DFT results

crystal; symmetry; case; functional; remark; E_surf [J/m2]
15R-SZn (11-20); -; 3.8 Å thick layer; PET-MAD-S 1.6 (machine-learned potential); -; 0.44
MoO6Sn2 (001); P42/mnm, no. 136; 19.4 Å thick layer; MACE-MPA-0 (machine-learned potential); -; 0.94
Pd6SnTe2 (10-10); P-62m, no. 189; 19.3 Å thick layer; SOGGA; doubtful: it includes the strain energy of another functional's geometry; 0.96
Ag3Cu (10-10); P63/mmc, no. 194; 9.7 Å thick layer; PET-OMAD-S (machine-learned potential); -; 1.10
Ga3N2P (110); Cmc21, no. 36; 10.2 Å thick layer; PBEsol+D3; doubtful: it includes the strain energy of another functional's geometry; 1.36
CaHfO3 (11-20); R-3, no. 148; 5.5 Å thick layer; HSE06; -; 1.22
Au2Cu2Sn; P4/mbm; (100) surface, 6.9 Å film; PBEsol; -; 0.97
CoFe2Ni3 (010); Cmmm, no. 65; 10.4 Å thick layer; MACE-MPA-0 (machine-learned potential); -; 2.59
Nb3Ti3Zr (001); P21/m, no. 11; 14.6 Å thick layer; PBEsol; -; 2.23
CaB2C2; I4/mcm; (100) surface, 5.3 Å film; LDA; doubtful: it includes the strain energy of another functional's geometry; 2.72
SrCaSn; F-43m; (110) surface, 10.9 Å film; HSEsol; doubtful: it includes the strain energy of another functional's geometry; 0.60
Hf6Zr2N; Fm-3m; (111) surface, 15.4 Å film; r2SCAN; -; 1.89
Cd2F5K (100); Immm, no. 71; 8.7 Å thick layer; r2SCAN; -; 0.62
Ru2CoNi3; P3m1; (11-20) surface, 7.8 Å film; PBEsol; -; 2.86
SrAg2Te2; P-3m1; (11-20) surface, 9.3 Å film; HSE06; -; 0.35
LiSe2TlZn (010); C2/m, no. 12; 6.2 Å thick layer; PBEsol; -; 0.39
IrO3 (11-20); R-3c, no. 167; 7.2 Å thick layer; vdW-DF2; doubtful: it includes the strain energy of another functional's geometry; 1.06
Ge4La2PdRh (110); Amm2, no. 38; 7.7 Å thick layer; HISS; doubtful: it includes the strain energy of another functional's geometry; 1.22
Pd6Zn2B; Fm-3m; (111) surface, 13.7 Å film; r2SCAN; -; 1.38
VRh2Pt; Ama2; (100) surface, 8.6 Å film; r2SCAN+SOC; doubtful: it includes the strain energy of another functional's geometry; 2.31
SZr2 (11-20); P-3m1, no. 164; 3.5 Å thick layer; PET-MAD-S 1.6 (machine-learned potential); -; 1.68
MgBe2P2; P-3m1; (11-20) surface, 9.1 Å film; BLYP; doubtful: it includes the strain energy of another functional's geometry; 0.58
AuCoO2 (11-20); R-3m, no. 166; 4.3 Å thick layer; r2SCAN+rVV10; -; 1.63
O3SiV (001); C2/c, no. 15; 9.9 Å thick layer; optPBE-vdW; "not the ground state; doubtful: it includes the strain energy of another functional's geometry"; 1.10
B4CO4 (110); I-4, no. 82; 8.1 Å thick layer; HSE06; -; 1.16
Rh2Sc7Se2 (010); Imm2, no. 44; 7.0 Å thick layer; PBEsol; -; 1.93
AgAlS2 (010); Pna21, no. 33; 3.9 Å thick layer; LDA; doubtful: it includes the strain energy of another functional's geometry; 0.54
AsI5Pb4 (100); C2/m, no. 12; 9.6 Å thick layer; r2SCAN; -; 0.07
NbV2Ga2; C2/m; (001) surface, 14.5 Å film; r2SCAN-L; doubtful: it includes the strain energy of another functional's geometry; 2.48
Al4Pt2Ti (10-11); R-3m, no. 166; 10.9 Å thick layer; PBEsol+SOC; doubtful: it includes the strain energy of another functional's geometry; 1.90
CuHfNi2 (100); I4/mmm, no. 139; 7.5 Å thick layer; HISS+SOC; doubtful: it includes the strain energy of another functional's geometry; 2.29
AlIrLu (10-10); P-62m, no. 189; 17.9 Å thick layer; PBEsol; -; 1.80